Calculated properties

Formula	Symmetry	Theory	Result
ZnIr₆Sc₅	Immm	DFT-r2SCAN	Bader volume averaged over Sc sites 9.2 Å3; Bader volume averaged over Ir sites 22.4 Å3; Bader volume averaged over Zn sites 11.4 Å3
Ga₄PtSr₂Ge₃	P4̄m2	DFT-r2SCAN	Bader volume averaged over Sr sites 19.2 Å3; Bader volume averaged over Pt sites 26.8 Å3; Bader volume averaged over Ga sites 18.4 Å3; Bader volume averaged over Ge sites 24.3 Å3
hcp Sc	P63/mmc	DFT-r2SCAN	Bader volume averaged over Sc sites 23.2 Å3
InAgBa₄Se₆	P2₁/c	r²SCAN+rVV10	Bader volume averaged over Ag sites 22.4 Å3; Bader volume averaged over Ba sites 27.8 Å3; Bader volume averaged over In sites 19.5 Å3; Bader volume averaged over Se sites 36.3 Å3